According to r2SCAN+rVV10, the band of the Si-O stretch of OH bonded to Si (mixed with the bend of OH bonded to Si; motion of the slab's own bonds; 5 modes per cell) at the reacting site before the step Zn-O-H* + HfCl4 → Zn-O-HfCl3* + HCl (earlier: ZnMe2 binds at O-H and loses Me as CH4, then H2O replaces the grafted group's Me with OH, releasing CH4) on OH-terminated α-cristobalite SiO₂(101) with 4.9 single Si-OH groups per nm² (1.6 nm² surface cell) (remark: such values missed their lab check in r2SCAN+rVV10) has a harmonic wavenumber (intensity-weighted mean) of 930 cm-1 and a harmonic wavenumber with D in place of H of 916 cm-1.